Relaxed structures from a DFT study of a P vacancy near the interface of Al2O3 on In-terminated InP(001)

They can include metastable forms and reference structures, such as a clean host or a free molecule. Learned potentials proposed many of the starting structures, and made any amorphous part.

A periodic cell (Al58H2In56O98P47, charge +1), relaxed in HSE06:
261
Lattice="11.8136 0 0 0 11.8136 0 0.3338 0.4991 31.6408" pbc="T T T"
In 6.424 5.704 0.006
In 0.515 0.126 0.067
O 7.865 10.817 0.114
In 8.974 3.057 0.152
In 2.739 3.315 0.242
In 11.499 6.29 0.173
In 6.063 0.022 0.437
In 8.91 9.208 0.892
In 2.919 9.078 0.965
P 4.502 4.749 1.561
P 7.4 1.771 1.699
P 10.272 4.646 1.698
P 1.521 1.708 1.821
P 1.345 7.415 1.844
P 7.294 7.477 1.763
P 10.623 10.77 1.847
P 4.523 10.628 2.028
In 5.878 3.263 3.135
In 8.946 0.297 3.188
In 11.792 3.188 3.178
In 3.041 6.073 3.212
In 8.823 6.087 3.243
In 11.834 9.108 3.301
In 2.951 0.32 3.373
In 5.948 8.982 3.35
P 4.506 1.778 4.73
P 10.334 1.771 4.741
P 1.51 4.624 4.671
P 7.35 4.641 4.728
P 10.327 7.587 4.701
P 7.467 10.572 4.667
P 4.393 7.585 4.776
P 1.516 10.561 4.782
In 5.963 0.225 6.146
In 11.847 6.124 6.136
In 11.802 0.244 6.175
In 2.964 3.188 6.189
In 8.841 3.201 6.207
In 5.912 6.125 6.209
In 2.964 9.098 6.25
In 8.886 9.091 6.177
P 10.348 4.684 7.648
P 1.48 1.71 7.658
P 7.387 1.702 7.682
P 4.425 4.66 7.68
P 1.462 7.604 7.671
P 7.387 7.635 7.661
P 4.465 10.594 7.662
P 10.338 10.574 7.668
In 2.961 0.242 9.119
In 8.862 0.228 9.144
In 5.893 3.177 9.133
In 11.8 3.183 9.108
In 2.953 6.141 9.123
In 8.883 6.168 9.114
In 5.912 9.106 9.135
In 11.789 9.078 9.128
P 4.411 1.718 10.627
P 10.341 1.72 10.614
P 1.458 4.674 10.591
P 7.382 4.692 10.575
P 4.425 7.61 10.605
P 10.335 7.615 10.649
P 1.454 10.576 10.584
P 7.373 10.576 10.623
In 2.898 3.195 12.048
In 8.846 3.224 12.037
In 2.913 9.087 12.02
In 11.79 0.207 12.079
In 5.912 0.258 12.085
In 11.828 6.119 12.091
In 5.941 6.166 12.068
In 8.828 9.09 12.093
P 7.379 1.784 13.526
P 4.436 4.629 13.533
P 4.386 10.547 13.478
P 1.454 1.73 13.569
P 10.316 4.686 13.586
P 7.382 7.609 13.61
P 1.413 7.673 13.601
P 10.252 10.606 13.556
In 3.244 6.424 14.766
In 11.381 2.811 14.881
In 5.925 9.206 14.981
In 2.95 12.009 14.966
In 8.828 0.341 15.057
In 5.921 3.204 15.066
In 8.904 6.176 15.14
In 11.575 9.062 15.081
P 4.597 1.483 16.418
P 1.336 10.636 16.391
P 4.592 7.587 16.543
P 7.207 10.801 16.471
P 7.464 4.56 16.59
P 10.437 1.449 16.704
P 10.443 7.487 16.685
In 8.797 9.153 17.507
In 2.819 9.004 17.551
In 3.074 2.903 17.721
In 6.435 6.384 17.967
In 8.899 2.9 18.097
In 1.892 5.463 18.266
O 1.489 7.527 18.352
In 6.06 0.348 18.472
O 7.276 8.121 18.578
In 1.112 11.687 18.702
O 1.592 1.899 18.856
O 7.769 1.384 19.151
O 4.494 3.286 19.198
O 2.764 10.342 19.17
H 9.552 3.983 19.267
O 8.625 10.214 19.367
O 3.446 5.93 19.707
O 4.366 0.688 19.77
Al 0.816 8.141 19.832
O 5.659 10.24 19.829
O 0.825 4.54 19.911
O 11.234 9.171 19.944
Al 7.148 9.283 19.92
O 6.116 5.81 19.976
Al 4.702 4.759 20.061
Al 1.155 2.831 20.289
Al 10.086 10.634 20.346
Al 4.029 10.844 20.322
O 11.644 11.621 20.29
Al 4.41 2.193 20.806
O 11.776 6.983 20.866
O 2.245 8.276 20.949
Al 7.968 1.392 20.962
O 11.426 2.424 21.01
O 6.264 2.153 21.164
Al 3.116 6.791 21.198
O 9.545 0.442 21.318
O 2.634 2.876 21.272
Al 0.458 5.425 21.387
O 7.161 8.224 21.387
O 4.773 3.983 21.638
Al 6.237 6.693 21.554
Al 10.844 8.367 21.632
O 8.536 3.033 21.713
O 9.515 9.613 21.701
Al 11.375 0.768 21.87
O 3.174 10.605 21.935
Al 10.261 3.215 22.129
O 2.133 5.603 22.113
O 4.574 6.887 22.126
O 7.316 11.926 22.146
Al 6.739 3.632 22.171
O 4.29 1.077 22.371
O 10.897 4.864 22.365
Al 2.122 9.232 22.501
O 1.254 0.878 22.581
Al 3.067 4.04 22.623
O 6.929 5.412 22.568
O 9.769 7.382 22.669
Al 8.389 8.588 22.737
O 0.316 9.089 22.66
Al 5.966 1.023 22.846
Al 8.946 11.481 23.02
Al 2.847 12.053 23.041
O 10.826 11.463 23.264
O 10.978 2.267 23.441
O 6.491 2.638 23.605
Al 10.21 5.989 23.635
O 2.835 8.062 23.682
O 1.591 3.714 23.768
O 4.127 4.731 23.898
O 8.488 9.98 23.913
Al 1.048 2.015 23.981
Al 3.783 6.537 24.013
Al 11.789 10.239 23.999
O 7.544 7.703 24.055
O 8.809 1.1 24.155
O 1.816 10.339 24.174
Al 7.199 6.005 24.272
O 8.901 5.184 24.455
O 6.147 0.398 24.609
O 2.782 1.212 24.561
O 11.678 6.34 24.575
Al 7.316 1.704 24.828
Al 1.146 5.094 24.874
O 5.277 6.834 24.878
Al 10.265 1.626 25.109
Al 2.388 8.94 25.168
Al 8.136 8.949 25.335
O 12.051 1.424 25.428
Al 5.019 4.529 25.407
O 6.754 4.75 25.432
O 2.573 5.963 25.375
O 10.988 9.563 25.408
O 6.339 9.562 25.627
O 9.418 7.593 25.765
Al 8.491 4.122 25.915
Al 11.335 7.763 25.863
O 10.19 3.32 25.971
Al 3.671 1.387 26.09
O 4.59 2.95 26.149
Al 5.391 8.155 26.072
Al 6.066 11.236 26.093
O 7.807 2.492 26.26
O 1.233 8.31 26.315
O 3.704 8.75 26.292
O 9.711 0.467 26.504
O 1.023 4.284 26.454
O 4.556 11.816 26.768
O 8.582 9.726 26.919
Al 10.256 10.521 26.892
Al 0.731 0.98 27.02
O 4.475 5.314 27.007
Al 11.393 3.596 27.247
Al 2.6 5.089 27.152
O 11.087 6.547 27.196
Al 9.32 6.648 27.248
O 6.572 7.443 27.245
O 12.044 11.177 27.239
O 2.371 1.438 27.327
O 8.646 5.048 27.448
O 6.919 12.095 27.43
Al 8.411 1.291 27.612
Al 2.582 8.104 27.694
Al 4.79 3.643 27.904
O 11.518 2.005 28.055
O 1.918 6.446 28.091
Al 5.55 6.321 28.253
Al 7.671 8.858 28.275
O 3.053 3.801 28.376
O 10.814 9.427 28.424
O 4.161 7.572 28.463
O 4.865 2.084 28.648
O 6.151 4.623 28.625
Al 12.084 6.147 28.558
Al 5.371 12.186 28.552
O 8.845 7.472 28.676
O 6.111 9.672 28.651
O 8.567 2.687 28.767
O 11.673 4.443 28.818
O 1.997 9.536 28.813
Al 0.402 10.377 28.774
Al 7.875 4.257 28.914
Al 3.048 1.93 28.959
O 9.197 12.136 29.057
O 3.678 11.953 29.349
Al 10.643 1.24 29.427
Al 5.157 8.545 29.551
Al 10.023 8.401 29.685
O 11.486 7.119 29.816
O 8.494 9.547 29.773
O 6.062 7.064 29.933
Al 3.013 10.499 29.946
O 11.783 11.725 29.895
Al 8.024 11.206 29.996
O 6.431 12.035 30.031
O 1.718 2.158 30.151
Al 0.552 3.501 30.183
O 8.09 4.829 30.628
O 10.888 2.505 30.729
O 4.142 9.351 30.689
H 4.25 3.027 30.867
O 1.265 4.741 31.211
O 10.365 8.422 31.441
O 2.092 10.821 31.401

A periodic cell (Al58H2In56O98P47, net moment 1 μB), relaxed in HSE06:
261
Lattice="11.8136 0 0 0 11.8136 0 0.3338 0.4991 31.6408" pbc="T T T"
In 6.425 5.707 0.011
In 0.514 0.129 0.072
O 7.86 10.815 0.112
In 8.975 3.061 0.155
In 2.741 3.32 0.249
In 11.498 6.296 0.175
In 6.064 0.026 0.438
In 8.911 9.212 0.896
In 2.919 9.085 0.97
P 4.501 4.756 1.565
P 7.399 1.777 1.699
P 10.27 4.653 1.699
P 1.518 1.715 1.823
P 1.343 7.424 1.845
P 7.293 7.482 1.766
P 10.62 10.776 1.85
P 4.522 10.636 2.03
In 5.876 3.269 3.143
In 8.943 0.304 3.197
In 11.79 3.196 3.187
In 3.036 6.081 3.22
In 8.821 6.093 3.252
In 11.831 9.116 3.311
In 2.947 0.327 3.382
In 5.947 8.99 3.359
P 4.501 1.787 4.735
P 10.329 1.781 4.744
P 1.503 4.634 4.677
P 7.346 4.649 4.733
P 10.323 7.595 4.705
P 7.462 10.581 4.672
P 4.387 7.595 4.778
P 1.512 10.57 4.788
In 5.957 0.233 6.161
In 11.797 0.257 6.188
In 2.96 3.199 6.202
In 8.838 3.21 6.222
In 5.903 6.132 6.221
In 11.838 6.133 6.155
In 8.881 9.099 6.19
In 2.958 9.105 6.264
P 1.472 1.727 7.662
P 7.379 1.714 7.688
P 4.417 4.671 7.688
P 10.337 4.695 7.661
P 1.456 7.612 7.68
P 7.377 7.644 7.663
P 4.456 10.606 7.67
P 10.332 10.586 7.671
In 2.95 0.257 9.136
In 11.8 3.203 9.13
In 2.941 6.146 9.149
In 8.859 6.174 9.136
In 11.785 9.094 9.144
In 8.855 0.239 9.157
In 5.889 3.193 9.155
In 5.899 9.11 9.151
P 4.401 1.734 10.632
P 10.331 1.735 10.617
P 1.452 4.683 10.616
P 7.35 4.718 10.602
P 4.416 7.62 10.613
P 10.321 7.628 10.643
P 1.452 10.589 10.59
P 7.363 10.586 10.624
In 8.83 3.242 12.042
In 2.898 9.078 12.048
In 11.784 0.218 12.086
In 5.9 0.271 12.095
In 2.925 3.227 12.093
In 5.874 6.166 12.136
In 11.829 6.165 12.114
In 8.817 9.098 12.101
P 7.366 1.799 13.527
P 4.382 10.556 13.475
P 1.455 1.735 13.571
P 4.362 4.693 13.608
P 10.307 4.702 13.578
P 7.378 7.614 13.61
P 1.424 7.686 13.6
P 10.235 10.626 13.555
In 11.386 2.835 14.875
In 5.881 3.23 15.042
In 11.575 9.044 15.034
In 5.891 9.182 14.985
In 2.939 12 14.978
In 8.815 0.359 15.063
In 2.849 6.144 15.107
In 8.887 6.172 15.149
P 4.608 1.468 16.407
P 1.331 10.605 16.387
P 4.566 7.565 16.482
P 7.205 10.791 16.461
P 7.427 4.568 16.593
P 10.431 1.474 16.697
P 10.445 7.491 16.669
In 2.842 8.982 17.544
In 8.794 9.144 17.491
In 3.086 2.862 17.742
In 6.367 6.424 17.932
In 8.875 2.921 18.079
In 1.916 5.441 18.174
In 6.065 0.344 18.444
O 1.502 7.509 18.354
O 7.299 8.103 18.584
In 1.11 11.65 18.69
O 1.604 1.842 18.879
O 7.767 1.383 19.148
O 4.542 3.243 19.204
O 2.764 10.318 19.173
H 9.536 3.973 19.275
O 8.629 10.205 19.368
O 3.456 5.897 19.677
O 4.384 0.663 19.773
Al 0.819 8.12 19.82
O 5.66 10.209 19.836
O 0.831 4.525 19.878
O 11.237 9.152 19.945
Al 7.154 9.268 19.913
Al 4.72 4.735 20.036
O 6.118 5.807 19.961
Al 1.166 2.821 20.271
Al 10.089 10.616 20.338
Al 4.036 10.82 20.312
O 11.646 11.594 20.291
Al 4.422 2.174 20.795
O 11.779 6.97 20.867
O 2.249 8.254 20.945
Al 7.975 1.382 20.953
O 11.44 2.41 21.011
O 6.271 2.135 21.176
Al 3.124 6.765 21.159
O 9.552 0.436 21.317
O 2.645 2.867 21.263
Al 0.467 5.406 21.352
O 7.167 8.212 21.39
Al 6.238 6.682 21.534
O 4.789 3.979 21.63
Al 10.853 8.356 21.628
O 8.542 3.025 21.712
O 9.525 9.607 21.706
Al 11.386 0.748 21.851
O 3.178 10.593 21.935
Al 10.27 3.202 22.119
O 2.14 5.588 22.093
O 4.571 6.879 22.114
O 7.328 11.918 22.15
Al 6.74 3.626 22.164
O 4.296 1.071 22.375
O 10.91 4.852 22.35
Al 2.13 9.215 22.488
O 1.258 0.867 22.58
Al 3.079 4.032 22.606
O 6.937 5.409 22.56
O 9.775 7.374 22.671
Al 8.393 8.581 22.733
O 0.324 9.08 22.661
Al 5.975 1.022 22.836
Al 8.955 11.476 23.013
Al 2.853 12.044 23.037
O 10.834 11.462 23.265
O 10.983 2.276 23.45
O 6.499 2.64 23.605
Al 10.226 5.973 23.616
O 2.84 8.059 23.683
O 1.603 3.707 23.763
O 4.133 4.728 23.886
O 8.494 9.975 23.912
Al 1.049 2.012 23.972
Al 3.789 6.534 23.983
Al 11.797 10.234 23.994
O 7.548 7.699 24.061
O 8.818 1.093 24.157
O 1.821 10.335 24.178
Al 7.221 5.996 24.256
O 8.915 5.178 24.449
O 6.154 0.399 24.608
O 2.786 1.206 24.56
O 11.683 6.331 24.573
Al 7.325 1.703 24.821
Al 1.155 5.085 24.863
O 5.272 6.826 24.874
Al 10.273 1.626 25.103
Al 2.393 8.936 25.165
Al 8.141 8.947 25.333
O 12.058 1.425 25.427
Al 5.023 4.551 25.4
O 6.762 4.757 25.429
O 2.581 5.954 25.368
O 10.995 9.561 25.406
O 6.341 9.562 25.627
O 9.422 7.594 25.769
Al 8.496 4.121 25.912
Al 11.339 7.757 25.857
O 10.192 3.317 25.977
Al 3.677 1.395 26.082
O 4.59 2.965 26.144
Al 5.393 8.15 26.06
Al 6.071 11.239 26.09
O 7.81 2.491 26.255
O 1.237 8.306 26.314
O 3.708 8.747 26.294
O 1.026 4.283 26.45
O 9.717 0.467 26.507
O 4.563 11.825 26.767
O 8.585 9.728 26.916
Al 10.261 10.52 26.886
Al 0.738 0.98 27.016
O 4.478 5.325 27.009
Al 2.602 5.092 27.142
Al 11.4 3.595 27.244
O 11.09 6.546 27.196
Al 9.324 6.649 27.248
O 6.567 7.449 27.246
O 12.051 11.178 27.239
O 2.378 1.442 27.324
O 8.647 5.05 27.447
O 6.924 12.094 27.432
Al 8.415 1.294 27.609
Al 2.585 8.104 27.694
Al 4.792 3.65 27.897
O 11.526 2.004 28.055
O 1.921 6.446 28.088
Al 5.547 6.328 28.256
Al 7.671 8.861 28.271
O 3.055 3.806 28.371
O 10.817 9.429 28.423
O 4.158 7.576 28.475
Al 5.374 12.193 28.548
O 4.868 2.091 28.644
O 6.151 4.629 28.626
Al 12.087 6.147 28.558
O 8.846 7.474 28.674
O 6.114 9.677 28.657
O 8.563 2.691 28.764
O 11.678 4.443 28.817
O 2 9.539 28.814
Al 0.405 10.379 28.774
Al 7.874 4.262 28.913
Al 3.051 1.937 28.954
O 9.199 12.142 29.062
O 3.682 11.958 29.346
Al 10.649 1.24 29.427
Al 5.159 8.55 29.555
Al 10.023 8.405 29.683
O 11.487 7.119 29.816
O 8.497 9.552 29.767
O 6.065 7.069 29.936
Al 3.017 10.505 29.947
O 11.786 11.726 29.896
Al 8.023 11.209 29.993
O 6.432 12.043 30.03
O 1.721 2.16 30.148
Al 0.556 3.502 30.183
O 8.091 4.832 30.627
O 10.89 2.508 30.727
O 4.145 9.359 30.693
H 4.248 3.031 30.868
O 1.268 4.743 31.209
O 10.365 8.429 31.438
O 2.095 10.828 31.401

A periodic cell (Al58H2In56O98P47, charge -2, net moment 1 μB), relaxed in HSE06:
261
Lattice="11.8136 0 0 0 11.8136 0 0.3338 0.4991 31.6408" pbc="T T T"
In 6.435 5.701 0.026
In 0.506 0.13 0.081
O 7.848 10.808 0.102
In 8.982 3.055 0.153
In 2.748 3.31 0.25
In 11.488 6.306 0.175
In 6.058 0.031 0.429
In 8.905 9.216 0.897
In 2.924 9.095 0.99
P 4.501 4.753 1.564
P 7.399 1.777 1.693
P 10.27 4.655 1.694
P 1.518 1.715 1.824
P 1.34 7.427 1.839
P 7.296 7.483 1.769
P 10.615 10.776 1.85
P 4.529 10.646 2.037
In 5.877 3.268 3.15
In 8.942 0.306 3.205
In 11.794 3.202 3.191
In 3.031 6.078 3.222
In 8.822 6.093 3.26
In 11.828 9.118 3.318
In 2.946 0.33 3.392
In 5.95 8.993 3.367
P 4.501 1.79 4.734
P 10.331 1.787 4.736
P 1.503 4.636 4.676
P 7.345 4.65 4.731
P 10.323 7.596 4.704
P 7.465 10.582 4.67
P 4.383 7.595 4.766
P 1.511 10.571 4.786
In 5.956 0.234 6.17
In 11.799 0.265 6.198
In 2.961 3.202 6.217
In 8.844 3.214 6.23
In 5.894 6.133 6.228
In 11.835 6.133 6.169
In 8.88 9.098 6.202
In 2.955 9.099 6.271
P 1.473 1.73 7.664
P 7.385 1.716 7.674
P 4.413 4.675 7.69
P 10.335 4.699 7.662
P 1.455 7.61 7.676
P 7.367 7.645 7.653
P 4.456 10.6 7.658
P 10.332 10.592 7.659
In 2.949 0.245 9.147
In 11.788 9.105 9.15
In 8.86 0.246 9.166
In 5.906 3.199 9.163
In 11.808 3.216 9.156
In 2.927 6.139 9.175
In 8.838 6.171 9.151
In 5.893 9.108 9.165
P 4.434 1.712 10.601
P 10.325 1.744 10.606
P 1.446 4.689 10.637
P 7.352 4.708 10.615
P 4.41 7.62 10.609
P 10.295 7.653 10.61
P 1.442 10.595 10.586
P 7.365 10.59 10.613
In 5.92 0.268 12.121
In 11.791 0.263 12.111
In 2.949 3.175 12.084
In 8.867 3.254 12.094
In 11.752 6.18 12.123
In 2.883 9.076 12.06
In 8.806 9.106 12.121
In 5.854 6.154 12.157
P 1.443 1.757 13.54
P 4.392 10.547 13.467
P 10.238 10.644 13.545
P 7.392 1.794 13.55
P 4.343 4.675 13.59
P 10.338 4.667 13.594
P 7.365 7.615 13.604
P 1.403 7.677 13.563
In 2.935 12.045 14.909
In 5.871 3.23 15.037
In 5.832 9.125 15.018
In 11.617 9.076 15.013
In 8.887 0.387 15.098
In 2.465 5.796 15.066
In 8.917 6.162 15.107
In 0.299 3.503 15.175
P 4.401 7.438 16.348
P 4.554 1.514 16.413
P 1.343 10.667 16.352
P 7.178 10.808 16.433
P 10.481 1.772 16.571
P 7.408 4.594 16.58
P 10.443 7.519 16.633
In 8.732 9.113 17.439
In 2.825 8.99 17.478
In 3.016 2.986 17.688
In 6.228 6.444 17.868
In 0.304 0.431 18.114
In 8.825 2.963 18.095
In 1.937 5.53 18.256
In 5.994 0.336 18.424
O 1.519 7.557 18.39
O 7.228 8.085 18.535
O 1.52 1.967 18.82
O 7.74 1.366 19.123
O 4.51 3.204 19.21
H 9.463 3.973 19.341
O 2.605 9.937 19.303
O 8.595 10.153 19.347
O 4.289 0.574 19.765
O 3.491 5.904 19.754
Al 1.097 8.452 19.838
O 5.58 10.15 19.815
O 0.83 4.573 19.921
O 6.122 5.783 19.946
Al 7.092 9.241 19.868
Al 4.73 4.7 20.032
O 11.325 9.239 19.99
O 11.502 11.716 20.038
Al 1.158 2.873 20.27
Al 10.074 10.584 20.267
Al 3.894 10.704 20.252
Al 4.383 2.121 20.752
Al 7.964 1.37 20.925
O 11.942 7.095 20.855
O 11.435 2.425 21.025
O 6.255 2.106 21.147
O 2.365 8.25 21.125
Al 3.175 6.751 21.233
O 9.531 0.436 21.307
O 2.638 2.87 21.263
Al 0.497 5.51 21.348
O 7.182 8.192 21.362
Al 6.256 6.658 21.515
O 4.806 3.972 21.639
Al 10.934 8.383 21.59
Al 11.378 0.713 21.7
O 8.535 3.017 21.703
O 9.548 9.616 21.686
O 3.149 10.623 21.971
Al 10.267 3.232 22.118
Al 6.722 3.611 22.131
O 7.322 11.907 22.139
O 2.17 5.59 22.16
O 4.621 6.866 22.191
O 10.928 4.893 22.315
O 4.288 1.117 22.369
O 1.219 0.876 22.539
O 6.972 5.389 22.541
Al 3.098 4.019 22.614
O 9.824 7.392 22.647
Al 2.17 9.23 22.596
Al 8.424 8.573 22.689
O 0.354 9.106 22.697
Al 5.969 1.02 22.799
Al 8.97 11.462 22.969
Al 2.842 12.104 22.986
O 10.856 11.481 23.206
O 10.955 2.384 23.511
O 6.509 2.628 23.58
Al 10.259 5.988 23.592
O 1.612 3.694 23.776
O 2.884 8.079 23.789
Al 0.982 2.023 23.931
O 4.144 4.722 23.903
O 8.506 9.962 23.889
Al 3.804 6.53 23.993
O 7.563 7.681 24.032
Al 11.8 10.264 23.997
O 8.83 1.059 24.153
Al 7.284 5.969 24.219
O 1.808 10.334 24.259
O 8.96 5.171 24.443
O 2.771 1.216 24.534
O 6.15 0.394 24.59
O 11.7 6.335 24.582
Al 7.334 1.688 24.784
Al 1.165 5.072 24.86
O 5.258 6.798 24.937
Al 10.263 1.635 25.098
Al 2.393 8.956 25.243
Al 8.142 8.941 25.302
O 12.043 1.387 25.405
Al 5.038 4.606 25.413
O 6.79 4.764 25.418
O 2.587 5.928 25.401
O 10.993 9.57 25.409
O 6.333 9.552 25.62
O 9.422 7.593 25.766
Al 8.503 4.113 25.91
Al 11.344 7.757 25.857
Al 3.676 1.415 26.044
O 10.182 3.305 26.018
O 4.592 2.992 26.145
Al 5.384 8.147 26.081
Al 6.066 11.239 26.067
O 7.808 2.477 26.228
O 1.23 8.3 26.371
O 3.709 8.751 26.377
O 9.716 0.464 26.516
O 1.016 4.276 26.457
O 4.562 11.843 26.745
O 8.575 9.719 26.902
Al 10.255 10.515 26.877
Al 0.743 0.969 26.991
O 4.483 5.332 27.046
Al 2.598 5.084 27.141
O 11.084 6.54 27.198
Al 9.321 6.646 27.242
O 12.056 11.172 27.249
O 2.379 1.445 27.298
Al 11.403 3.583 27.256
O 6.547 7.458 27.283
O 8.635 5.052 27.446
O 6.922 12.081 27.426
Al 8.409 1.292 27.595
Al 2.581 8.085 27.745
Al 4.789 3.649 27.898
O 11.542 1.988 28.055
O 1.916 6.424 28.115
Al 5.535 6.327 28.291
Al 7.655 8.857 28.257
O 3.048 3.794 28.373
O 10.808 9.428 28.422
O 4.139 7.555 28.549
Al 5.368 12.188 28.529
O 4.865 2.087 28.643
Al 12.076 6.135 28.56
O 6.144 4.627 28.654
O 8.84 7.472 28.667
O 6.101 9.681 28.663
O 8.538 2.688 28.751
O 11.667 4.432 28.828
Al 0.401 10.369 28.778
Al 3.045 1.928 28.933
Al 7.869 4.263 28.913
O 1.989 9.525 28.855
O 9.194 12.147 29.066
O 3.673 11.947 29.324
Al 10.659 1.221 29.42
Al 5.164 8.554 29.581
Al 10.009 8.406 29.675
O 11.474 7.112 29.816
O 8.485 9.551 29.754
O 11.783 11.707 29.909
O 6.082 7.08 29.961
Al 3.016 10.507 29.962
Al 8.011 11.208 29.982
O 6.422 12.045 30.022
O 1.724 2.146 30.141
Al 0.562 3.49 30.182
O 8.102 4.832 30.628
O 10.894 2.493 30.722
O 4.156 9.376 30.715
H 4.258 3.011 30.88
O 1.274 4.727 31.209
O 10.358 8.439 31.428
O 2.109 10.845 31.42
